amorphous oxide with a metal composition of In:Ga:Zn = 3:1:2, In atom (neighbours O at 2.13, 2.18, 2.19 and 2.41 Å; H at 1.77 Å; nearest metal Zn at 3.23 Å; 1.77 Å from the defect) at an O vacancy holding one H (charge -1; as H on metal; the missing O was bonded to 2 In and 1 Ga; nearest metals In at 2.0 Å, In at 2.3 Å, Ga at 2.4 Å, Ga at 3.0 Å and Zn at 3.5 Å); r²SCAN (remark: such values missed their lab check, which had only other elements; a learned potential made the glass; metals trap two of the electrons, and in HSE06 such forms are almost never as stable as charge +1; the sign means little, as η is near 1); ¹¹⁵In NMR quadrupolar coupling parameter C_Q 207 MHz; η (EFG) 0.96
amorphous oxide with a metal composition of In:Ga:Zn = 5:1:6, In atom (bonded to 6 O; 3.15 Å from the defect) at interstitial H (charge -1; as H on metal; nearest metals In at 1.9 Å, Zn at 1.9 Å, Zn at 3.0 Å, In at 3.1 Å and In at 3.3 Å); HSE06 on r2SCAN geometries (remark: such values missed their lab check, which had only other elements; a learned potential made the glass; usually not the lowest form at this charge); ¹¹⁵In NMR quadrupolar coupling parameter C_Q -192 MHz
amorphous oxide with a metal composition of In:Ga:Zn = 1:1:2, In atom (neighbours O at 2.09, 2.10, 2.12, 2.18 and 2.21 Å; nearest metal Zn at 3.20 Å; 3.52 Å from the defect) at an O vacancy (charge +2; the missing O was bonded to 1 In, 1 Ga and 2 Zn; nearest metals Zn at 2.4 Å, Zn at 2.4 Å, Ga at 2.6 Å, Zn at 3.3 Å and Ga at 3.4 Å); r²SCAN (remark: such values missed their lab check, which had only other elements; a learned potential made the glass; includes a lasting rearrangement of the glass); ¹¹⁵In NMR quadrupolar coupling parameter C_Q 176 MHz; η (EFG) 0.44
amorphous oxide with a metal composition of In:Ga:Zn = 4:1:1, In atom (bonded to 6 O; 3.04 Å from the defect) at interstitial H (charge -1; as H on metal; nearest metals Zn at 1.6 Å, In at 1.8 Å, In at 3.0 Å, Ga at 3.2 Å and In at 3.2 Å); LAK on r2SCAN geometries (remark: such values missed their lab check, which had only other elements; a learned potential made the glass; usually not the lowest form at this charge); ¹¹⁵In NMR quadrupolar coupling parameter C_Q 108 MHz
amorphous oxide with a metal composition of In:Ga:Zn = 2:1:1, In atom (bonded to 6 O at 2.11 to 2.44 Å) (the higher in coupling of 2 such), pristine, quenched model 4; HSE06 on r2SCAN geometries (remark: such values missed their lab check, which had only other elements; a learned potential made the glass); ¹¹⁵In NMR quadrupolar coupling parameter C_Q 57 MHz
reduced-density amorphous InGaZnO₄ (ρ = 4.75 g cm⁻³), In atom (bonded to 5 O; 3.33 Å from the defect) at interstitial H (charge -1; as a hydroxyl; nearest metals Zn at 2.4 Å, In at 2.5 Å, Zn at 2.5 Å, Zn at 2.9 Å and Ga at 3.1 Å); LAK on r2SCAN geometries (remark: such values missed their lab check, which had only other elements; a learned potential made the glass; metals trap two of the electrons, and in HSE06 such forms are almost never as stable as charge +1); ¹¹⁵In NMR quadrupolar coupling parameter C_Q 212 MHz
am-In₂O₃, In atom (bonded to 5 O at 2.08 to 2.35 Å), pristine, quenched model 3; r2SCAN with semicore states (remark: such values missed their lab check, which had only other elements; a learned potential made the glass); ¹¹⁵In NMR quadrupolar coupling parameter C_Q -218 MHz
amorphous In-Ga-Zn oxide (In:Ga:Zn = 2:3:1), In atom (bonded to 5 O and 1 H; to 6 O without the defect; 1.86 Å from the defect) at an O vacancy holding one H (charge -1; as H on metal; the missing O was bonded to 2 In and 1 Ga; nearest metals Ga at 1.8 Å, In at 2.2 Å, In at 2.2 Å, Ga at 3.4 Å and In at 3.5 Å); LAK on r2SCAN geometries (remark: such values missed their lab check, which had only other elements; a learned potential made the glass; it may ionize in a larger cell; metals trap two of the electrons, and in HSE06 such forms are almost never as stable as charge +1; includes a lasting rearrangement of the glass); ¹¹⁵In NMR quadrupolar coupling parameter C_Q -202 MHz